{"compound": "Ga-substituted siliceous ferrierite containing 0 Ge and charge-balanced by Zn", "method": "PBE-D3", "BE of CO [kJ mol⁻¹]": 62.1, "BE of CO2 [kJ mol⁻¹]": 56.0, "ρ [g/cm3]": 2.04, "diameter of the largest sphere that can pass through the pores [Å]": 3.4}